DFT results

monoclinic HgSb2Se4 (C2/m, monoclinic) by r2SCAN+rVV10 -> 5d orbital population per Hg atom (occupied states) 9.9, mean energy of the filled mercury 5d states measured from the valence band edge -6.81 eV, 5s orbital population per Sb atom (occupied states) 1.9, mean energy of the filled antimony 5s states measured from the valence band edge -8.20 eV, 5p orbital population per Sb atom (occupied states) 2.5, 4p orbital population per Se atom (occupied states) 4.6
tetragonal YTiGe (P4/nmm, tetragonal) by r²SCAN -> Vzz(Y) -2.84 ×10²¹ V/m², (Vxx − Vyy)/Vzz at the Y site 0.00, Vzz(Ti) -0.38 ×10²¹ V/m², (Vxx − Vyy)/Vzz at the Ti site 0.00, Ti NQCC (absolute value) 2.29 MHz, highest-frequency Ti NQR line 0.491 MHz
monoclinic BaCuCrF7 (Cc, monoclinic) by r2SCAN+U -> shear modulus 28.5 GPa, E-modulus 75.2 GPa, Poisson ratio 0.32, ρ_calc 4.93 g cm⁻³, modulus of hydrostatic compression 68.0 GPa, elastic anisotropy (universal index) 0.84
orthorhombic AgGeTe2 (Pmn21, orthorhombic) by r2SCAN+rVV10 -> volume 29.2 Å^3/atom
triclinic Na5Cu3HAs4O16 (P-1, triclinic) by r2SCAN+U -> volume 12.3 Å^3/atom
monoclinic La6As5 (C2/m, monoclinic) by r2SCAN+rVV10 -> elastic modulus c44 46.2 GPa, elastic modulus c55 47.1 GPa, elastic modulus c66 34.2 GPa, elastic modulus c15 -16.9 GPa, elastic modulus c25 16.1 GPa, elastic modulus c35 0.1 GPa
RbCd4AsP2 (R-3m) by r2SCAN+rVV10 -> electron effective mass in the ab plane 0.042 mₑ, electron effective mass along c 0.23 mₑ
tetragonal Sr4CaSi3 (I4/mcm, tetragonal) by r²SCAN -> Vzz(Sr) 4.51 ×10²¹ V/m², (Vxx − Vyy)/Vzz at the Sr site 0.22, Sr NQCC (absolute value) 33.2 MHz, highest-frequency Sr NQR line 5.52 MHz, Vzz(Ca) 4.91 ×10²¹ V/m², (Vxx − Vyy)/Vzz at the Ca site 0.00